{"formula": "orthorhombic Au5AgSc6", "sg": "#65", "xc": "DFT (r2SCAN)", "position of the reflectivity dip [nm]": 510, "dip reflectance [%]": 25}
{"formula": "cubic Sr3SbCl3", "sg": "#221", "xc": "r2SCAN + SOC", "k-linear conduction-band spin-splitting coefficient [eV Å]": 0.00}